Computed values

r²SCAN gives an O atom (bonded to 2 In and 1 Ga; 3.71 Å from the defect) at an O vacancy (charge 0; the missing O was bonded to 2 In and 2 Zn; nearest metals Zn at 1.7 Å, In at 1.9 Å, In at 2.1 Å, Zn at 2.6 Å and Zn at 3.2 Å) in amorphous InGaZnO₄ cooled from the melt at 270 K/ps (remark: such values missed their lab check; a learned potential made the glass) a C_Q(¹⁷O) of 5.39 MHz and an EFG tensor asymmetry of 0.42.